{"formula": "substitutional V on the Ta site in amorphous Ru37Ta37N26", "case": "averaged over the different sites", "xc": "RPBE on r2SCAN geometries", "remark": "not checked against measurements; a learned potential made the glass; only 1 site gave a value; sites were chosen for an easy hop of the host's atom", "solute–vacancy binding energy for an adjacent Ta vacancy (positive = attraction) [eV]": -0.14, "difference in vacancy-mediated diffusion activation energy from Ta self-diffusion, taken as barrier difference less vacancy binding energy [eV]": -0.32}
{"formula": "freestanding (101)-oriented Hf0.5Zr0.5O2 thin film 8 cation layers thick, cut from the ferroelectric orthorhombic Pca2_1 phase", "case": "Ps along c, interleaved Hf and Zr atomic layers, double-sided HF adsorption, 3 per side per 37 Å² cell", "xc": "PBEsol on r2SCAN+rVV10 geometries", "remark": "not checked against measurements", "polymorph energy of the bulk from which the slab was cut, measured from the monoclinic (P21/c) bulk [meV per cation]": 55.2}
{"formula": "MoH2Cp2 adsorbed on Mo(111)", "xc": "detailed balance with unit sticking on rev-vdW-DF2", "remark": "this method missed its lab check on binding energies; an adsorbate's ring lies on the surface, and has nearly left its metal; some starts fell apart, so it may be short-lived", "log10(k_des/s⁻¹) at 200 °C": -39.3, "log10(k_des/s⁻¹) at 300 °C": -29.3, "log10(k_des/s⁻¹) at 400 °C": -22.4}
{"formula": "adsorbate-free Ru(0001)", "case": "C atom (bonded to 4 C; C-C 1.52 to 1.55 Å) of intact adsorbed 2,2,6,6-tetramethyl-3,5-heptanedione (enol), adsorption density 0.63 nm⁻²", "xc": "RPBE ΔSCF on r2SCAN+rVV10 geometries", "remark": "its lab check passed, but had no case like this", "C 1s binding energy (referenced to the Fermi level, calibrated to one measured line) [eV]": 284.90}
{"formula": "zinc-blende GaAs", "sg": "F-43m", "case": "C on As's site next to a vacancy of As, net spin 1 μB at charge -1 and 0 μB at charge -2", "xc": "HSE06", "remark": "one charge is never the lowest (negative U); the pair isn't bound at some charges; one vibration describes it poorly; such values missed their lab check", "Huang-Rhys parameter for charge state -1, from the relaxed geometry of charge state -2": 64, "effective harmonic phonon energy of the q = -1 potential energy curve in the -1/-2 configuration coordinate diagram [meV]": 10, "Huang-Rhys parameter for charge state -2, from the relaxed geometry of charge state -1": 34, "effective harmonic phonon energy of the q = -2 potential energy curve in the -1/-2 configuration coordinate diagram [meV]": 13, "PL FWHM (0 K, hole capture, initial charge -2) [eV]": 0.11}
{"formula": "InGaZnO4", "sg": "P2/m", "case": "N on O's site next to Sn on In's site, with its cations ordered, on the In site with 6 O neighbours at a mean 2.19 Å and the O site with 3 In + 1 Zn neighbours at a mean 2.12 Å, net spin 2 μB at charge +2 and 1 μB at charge +1, in a metastable form at charge +1", "xc": "DD-r2SCAN + one-dimensional multiphonon theory with HSE06 coupling", "remark": "one charge is never the lowest (negative U); the pair isn't bound at some charges; from an extrapolated curve; such values missed their lab check badly, and real capture can be far faster", "direct nonradiative multiphonon hole capture cross section at T = 300 K, initial charge state +1 [cm²]": 3.5e-18}
{"formula": "α-germanium", "case": "S-vacancy complex (Vac_Ge–S_Ge), at the measured lattice, charge -1, spin 1/2, about Cs symmetry, nucleus: Ge with 4 Ge at 2.45 to 2.51 Å, 4.44 Å from the atom with the most spin, mean of 2 alike", "xc": "r2SCAN on HSE06 geometries", "remark": "probably depends on the cell's size; sensitive to the k-mesh", "site spin magnetisation (Voronoi-cell integration) [electrons]": 0.015}
{"formula": "bixbyite indium oxide", "sg": "Ia-3, cubic", "case": "substitutional Te on the O site, overall spin moment 1 μB when the defect charge is +3, 0 μB when it is +2, metastable arrangement when it is +2", "xc": "r²SCAN", "remark": "it has rearranged away from the named sites; one charge is never the lowest (negative U); the host also self-traps holes; such energies were too low in their lab check", "vertical emission energy for radiative hole capture at charge state +2 [eV]": 0.10}
{"formula": "CH3 adlayer on Al-terminated D0_23 ZrAl3(110)", "case": "1.47 nm² of surface per periodic cell", "xc": "rev-vdW-DF2", "remark": "not checked against measurements; the surface itself rearranges; at best metastable in rev-vdW-DF2; may be far too high, as forms that rebuild the surface were set aside", "integral adsorption energy per adsorbate at 12.2 nm⁻² (negative if bound) [eV]": -1.56}
{"formula": "Cu (copper)", "sg": "Fm-3m, cubic", "case": "substrate-free layer, 1.14 nm thick, parallel to the (110) plane, 9 atomic planes, ordered array of 5.5 H adatoms per nm² on the upper surface", "xc": "RPBE on rescaled r2SCAN geometries", "N(EF) per atom of the conductor [states/(eV atom)]": 0.370}
{"formula": "β-Si3N4", "sg": "P63/m", "case": "C on Si's site next to Ge on Si's site, net spin 1 μB at charge +1 and 0 μB at charge 0, in a metastable form at charge 0", "xc": "HSE06", "remark": "from an extrapolated curve; such values missed their lab check", "E_rel (q = +1, from the q = 0 geometry) [eV]": 1.40}
{"formula": "Be-doped 4H-SiC (P6₃mc, 1.3×10²¹ cm⁻³, 2.78% of Si sites substituted)", "case": "ordered neutral h-site dopants, 4 C neighbors, undoped-host lattice (r2SCAN), site sym. 3m, w/o SOC", "xc": "r²SCAN", "remark": "not checked against measurements; another form is close in energy, and other methods may prefer it", "Fermi energy measured down from the top of the valence band in the dopant-free host with as many holes and a uniform neutralizing background [eV]": 0.307}
{"formula": "monoanion [Sc(SO4)2(H2O)4]⁻ in water solution", "case": "pentagonal bipyramidal, singlet, ligand bound by 3 sulfuryl O; ligand, in any protonation state: sulfate", "xc": "B3LYP-D4/C-PCM with no outer waters", "bond distance d(O–H) for the H with the most positive atomic charge [Å]": 0.971, "zero-point energy correction [kJ/mol]": 352.4, "number of atoms directly bonded to the scandium atom": 7}
{"formula": "rutile GeO2", "sg": "P42/mnm", "case": "Cr on Ge's site, charge 0, spin 1, about D2h symmetry, nucleus: O with 2 Ge at 1.87 to 1.91 Å and 1 Cr at 1.89 Å, 1.89 Å from the atom with the most spin, mean of 4 alike", "xc": "r2SCAN on HSE06 geometries", "remark": "in a test radical the isotropic part was over 25% off the all-electron value", "isotropic hyperfine parameter a for ¹⁷O [MHz]": 0.83, "anisotropic ¹⁷O hyperfine coupling constant b (A∥ = a + 2b) [MHz]": 1.06}
{"formula": "hydroxylated α-Al2O3(1-102), with 4.1 terminal OH and 4.1 bridging OH per nm²", "case": "band of the rock of CH3 bonded to Si (mixed with the antisymmetric Si-C stretch of CH3 bonded to Si; the 2nd highest in wavenumber of 3 such; 2 modes per cell) at the reacting site after the step O-H* + SiMe3(NMe2) → O-SiMe3* + HNMe2, 1.2 nm² cell", "xc": "rev-vdW-DF2", "remark": "not checked against measurements; the product may have lower forms", "surface-normal component of the infrared intensity per cell [km/mol]": 2.1}
{"formula": "dipolar dissociation (DD) channel e⁻ + FeI2(CO)2 → I⁻ + [FeI(CO)2]⁺ + e⁻ (gas phase)", "xc": "CCSD(T)//ωB97X-D3(BJ)", "remark": "not checked against measurements; a ground state's spin is unsure", "thermochemical onset at 0 K [eV]": 6.90}
{"formula": "pristine Al(111) surface", "case": "reaction AlMe2(OiPr) → AlMe(OiPr)* + Me* (dissociative adsorption), cell cross-section 1.10 nm² parallel to the surface", "xc": "r2SCAN+rVV10", "TS bond length of the Al–C bond that is cleaved [Å]": 2.88, "lower limit of the transition-state imaginary frequency [1/cm]": 93}
{"formula": "indium gallium oxide (amorphous, 1 In per 5 Ga)", "case": "O atom (bonded to 1 In and 2 Ga at 1.83 to 2.19 Å), quenched, defect-free, sample ID 5", "xc": "r2SCAN with semicore states", "remark": "such values missed their lab check; a learned potential made the glass", "¹⁷O QCC (C_Q) [MHz]": 5.33}
{"formula": "first transition state in the aqueous cleavage of the Si-O bond of Si(C6H5)(OH)2-OSiH3 (a cluster model of a low-k film or a silane's monolayer) by HF with H3O⁺", "case": "3 further explicit waters, etchant at 1 mol/L, its parts already together, associative path; at this point: Si-F forms and 2 H transfers", "xc": "ωB97M-V/SMD//B3LYP-D4", "Si–O(leaving group) Wiberg bond index": 0.74, "IAO charge on the central Si atom [e]": 1.81, "IAO partial charge of the leaving oxygen atom [e]": -1.00, "Wiberg bond order (WBO) of the forming silicon–fluorine bond": 0.23}
{"formula": "HfS2 (P-3m1) with N on 2.08% of the S sites (6.2×10²⁰ cm⁻³)", "case": "bulk layered crystal, periodic array of neutral dopants, at the undoped r2SCAN+rVV10 lattice, no spin-orbit coupling", "xc": "r2SCAN on r2SCAN+rVV10 geometries", "remark": "the same calculation in HSE06 missed its lab check", "theoretical energy gap change of the dopant-free host with an equal number of holes in a homogeneous neutralizing background [eV]": 0.023, "hole effective mass from the plasma frequency (undoped host in jellium, same p) [mₑ]": 0.851, "unscreened plasma energy of the pristine host with as many holes and a uniform compensating background charge [eV]": 1.00}
{"formula": "amorphous oxide with a metal composition of In:Ga:Zn = 3:1:2", "case": "In atom (bonded to 6 O; 3.97 Å from the defect) at an O vacancy with one H 3.3 Å away (charge -1; as H on metal; the missing O was bonded to 3 In and 1 Zn; the metals nearest to the vacant site are In at 1.7 Å, In at 2.1 Å, In at 2.5 Å, In at 2.7 Å and Zn at 3.7 Å)", "xc": "r²SCAN", "remark": "not checked against measurements; a learned potential made the glass; it may ionize in a larger cell; metals trap two of the electrons, and in HSE06 such forms are almost never as stable as charge +1; without the cell's charged background, about 0.2 eV higher per unit of positive charge; with the core hole its sign may differ", "In 1s XPS binding energy shift (initial-state approximation) referenced to the mean of all In sites in the defect-free film [eV]": -0.20, "initial-state In 1s core-level binding energy shift relative to the same atom in the defect-free structure [eV]": 0.03}
{"formula": "transition state of the gas-phase silylation ScCp2Cl + Si2H6 → Sc(SiH3)Cp2 + SiH3Cl", "case": "reaction path with spin multiplicity 1", "xc": "ωB97X-D3(BJ)", "r(Sc–Cl) for the bond being broken [Å]": 2.62, "Sc-Cl Mayer bond order (breaking bond)": 0.46, "interatomic distance of the Si–Si bond undergoing cleavage [Å]": 2.58, "Mayer BO (Si-Si, breaking)": 0.60, "d(Sc–Si) of the forming bond [Å]": 2.66, "Mayer's bond order for the nascent scandium-silicon bond": 0.49}
{"formula": "ferroelectric orthorhombic (Pca2_1) Hf0.5Zr0.5O2 with 3.12% uncompensated oxygen vacancies (per O site)", "case": "0% biaxial strain relative to the polar phase's (111) plane, lowest-energy orientation for this phase, one Hf16Zr16O62 SQS cell", "xc": "HSE06 on r2SCAN+rVV10 geometries", "remark": "not checked against measurements", "theoretical energy band gap (counting any defect levels) [eV]": 2.36}
{"formula": "monoclinic gallium oxide", "case": "Ca-Be pair (Ca_Ga–Be_Ga), charge -1, spin 1/2, on the Ga site with 4 O at a mean 1.84 Å and the Ga site with 6 O at a mean 2.00 Å, about C1 symmetry, nucleus: O with 1 Be at 1.73 Å, 1 Ga at 2.06 Å and 1 Ca at 2.33 Å, with the most spin", "xc": "DD-PBE0 on HSE06 geometries", "isotropic hyperfine parameter a for ¹⁷O [MHz]": -48.6, "anisotropic ¹⁷O hyperfine coupling constant b (A∥ = a + 2b) [MHz]": -128, "¹⁷O NQCC [MHz]": -14.6, "site spin magnetisation (Voronoi-cell integration) [electrons]": 0.864}